Computed values

* Mo16S31 (R3m): r²SCAN electronic permittivity by r2SCAN 12.54
* Cu2Al2Te3Se (C2): r²SCAN electronic permittivity by r2SCAN 8.25
* rubidium lead fluoride (R3c): r²SCAN electronic permittivity by r2SCAN 2.64
* Na₂ZnTiS₄ (I-4): r²SCAN electronic permittivity by r2SCAN 4.64
* Na₂SbAsSe₄ (P-1): r²SCAN electronic permittivity by r2SCAN 8.51
* Rb₄CaO₃ (Cc): r²SCAN electronic permittivity by r2SCAN 3.17
* NaC₅AsO (R3m): r²SCAN electronic permittivity by r2SCAN 4.18
* MgAlAsSe (Pmn2₁): r²SCAN electronic permittivity by r2SCAN 6.01